formula  system  method  remark  result
SiF3-CF3 in water  reactant, before attack at the bond written as a dash  B3LYP-D4/C-PCM  -  Si-C distance (bond to the leaving group) 1.914 Å
amorphous In-Zn oxide (In:Zn = 1:2)  O atom (bonded to 1 In and 3 Zn; 2.63 Å from the defect) at an O vacancy with one H 2.9 Å away (charge -1; as H on metal; the missing O was bonded to 4 Zn; the metals nearest to the vacant site are Zn at 1.5 Å, Zn at 1.6 Å, Zn at 1.8 Å, Zn at 2.3 Å and Zn at 3.2 Å)  LAK on r²SCAN geometries  such values missed their lab check; a learned potential made the glass; it may ionize in a larger cell; metals trap two of the electrons, and in HSE06 such forms are almost never as stable as charge +1  quadrupole coupling C_Q of ¹⁷O -3.89 MHz